Calculated properties

Q: What does PBE give for cubic Na$_3$OI [Pm$\bar{3}$m] ((001) plane strained biaxially by -2.4%)?
A: The crystal density is 3.413 g/cm3, the avg. NN distance r$_{NN}$ is 2.523 Å, the shortest bond length from Na to its first coordination sphere is 2.313 Å, the longest center-to-vertex distance in the Na coordination polyhedron is 2.409 Å and the perpendicular strain ε$_⊥$ along the (001) normal is 1.694 %.